amorphous form of Ga$_2$O$_3$, Ga atom (bonded to 4 O; to 5 O without the defect; 3.44 Å from the defect) at interstitial H (charge +1; as a hydroxyl; nearest metals Ga at 2.4 Å, Ga at 2.4 Å, Ga at 2.8 Å, Ga at 3.0 Å and Ga at 3.3 Å) | r²SCAN (remark: such values missed their lab check; a learned potential made the glass; the sign means little, as η is near 1) | C_Q (e²qQ/h) of ⁷¹Ga -5.8 MHz | quadrupole asymmetry parameter η 0.97
a-InGaO (In:Ga = 1:5), Ga atom (bonded to 5 O at 1.90 to 2.02 Å), defect-free, quenched sample 5 | LAK on r²SCAN geometries (remark: such values missed their lab check; a learned potential made the glass) | C_Q (e²qQ/h) of ⁷¹Ga 14.4 MHz
a-GaZnO (Ga:Zn = 1:1), Ga atom (bonded to 4 O; 3.85 Å from the defect) at interstitial H (charge -1; as a hydroxyl; nearest metals Zn at 2.4 Å, Zn at 2.5 Å, Ga at 2.6 Å, Zn at 2.7 Å and Ga at 2.9 Å) | r²SCAN (remark: such values missed their lab check; a learned potential made the glass; metals trap two of the electrons) | C_Q (e²qQ/h) of ⁷¹Ga 14.0 MHz | quadrupole asymmetry parameter η 0.53
amorphous Ga-Zn oxide (Ga:Zn = 5:1), Ga atom (bonded to 5 O at 1.88 to 2.04 Å), defect-free, quenched sample 5 | r²SCAN with semicore states (remark: such values missed their lab check; a learned potential made the glass) | C_Q (e²qQ/h) of ⁷¹Ga 15.5 MHz
amorphous mixed oxide of indium, gallium and zinc in the atomic proportions 2:3:1, Ga atom (bonded to 4 O; 2.57 Å from the defect) at interstitial H (charge +1; as a hydroxyl; nearest metals Ga at 2.5 Å, Ga at 2.6 Å, Ga at 2.6 Å, Zn at 2.7 Å and In at 2.8 Å) | LAK on r²SCAN geometries (remark: such values missed their lab check; a learned potential made the glass; the sign means little, as η is near 1) | C_Q (e²qQ/h) of ⁷¹Ga 17.3 MHz
amorphous mixed oxide of indium, gallium and zinc in the atomic proportions 1:4:1, Ga atom (with a share of the trapped electrons; neighbours O at 1.88, 1.89 and 2.01 Å; nearest metal Ga at 2.43 Å; 1.48 Å from the defect) at an O vacancy (charge 0; the missing O was bonded to 3 Ga; nearest metals Ga at 1.5 Å, Ga at 1.6 Å, Ga at 2.6 Å, Ga at 3.5 Å and Zn at 3.5 Å) | HSE06 on r²SCAN geometries (remark: such values missed their lab check; a learned potential made the glass; the sign means little, as η is near 1) | C_Q (e²qQ/h) of ⁷¹Ga 29.3 MHz | quadrupole asymmetry parameter η 0.98
amorphous mixed oxide of indium, gallium and zinc in the atomic proportions 1:2:1, Ga atom (bonded to 4 O; 2.38 Å from the defect) at an O vacancy holding two H (charge +2; as one H on metal and a hydroxyl; the missing O was bonded to 2 Ga and 1 Zn; nearest metals Ga at 1.7 Å, Zn at 2.1 Å, Ga at 2.9 Å, Ga at 3.1 Å and Zn at 3.3 Å) | HSE06 on r²SCAN geometries (remark: such values missed their lab check; a learned potential made the glass; includes a lasting rearrangement of the glass) | C_Q (e²qQ/h) of ⁷¹Ga -15.8 MHz
a-GaZnO (Ga:Zn = 2:1), Ga atom (bonded to 4 O; 3.82 Å from the defect) at an O vacancy (charge +2; the missing O was bonded to 2 Ga and 1 Zn; nearest metals Zn at 2.2 Å, Ga at 2.7 Å, Ga at 3.3 Å, Ga at 3.5 Å and Zn at 3.5 Å) | r²SCAN (remark: such values missed their lab check; a learned potential made the glass) | C_Q (e²qQ/h) of ⁷¹Ga -10.7 MHz | quadrupole asymmetry parameter η 0.86
amorphous In-Ga oxide (In:Ga = 3:1), Ga atom (bonded to 4 O at 1.82 to 1.90 Å), defect-free, quenched sample 7 | LAK on r²SCAN geometries (remark: such values missed their lab check; a learned potential made the glass) | C_Q (e²qQ/h) of ⁷¹Ga 14.6 MHz
amorphous In-Ga-Zn oxide (In:Ga:Zn = 3:2:1), Ga atom (bonded to 4 O; 2.29 Å from the defect) at interstitial H (charge -1; as H on metal; nearest metals In at 1.8 Å, Ga at 1.9 Å, Ga at 2.3 Å, In at 2.6 Å and Ga at 3.7 Å) | HSE06 on r²SCAN geometries (remark: such values missed their lab check; a learned potential made the glass; usually not the lowest form at this charge; includes a lasting rearrangement of the glass) | C_Q (e²qQ/h) of ⁷¹Ga 19.2 MHz
a-InGaO (In:Ga = 1:1), Ga atom (neighbours O at 1.83, 1.85 and 1.89 Å; H at 1.65 Å; nearest metal Ga at 3.19 Å; 1.64 Å from the defect) at an O vacancy holding one H (charge +1; as H on metal; the missing O was bonded to 1 In and 2 Ga; nearest metals Ga at 1.6 Å, In at 2.2 Å, Ga at 2.8 Å, In at 3.4 Å and Ga at 3.6 Å) | r²SCAN (remark: such values missed their lab check; a learned potential made the glass; includes a lasting rearrangement of the glass) | C_Q (e²qQ/h) of ⁷¹Ga 12.0 MHz | quadrupole asymmetry parameter η 0.28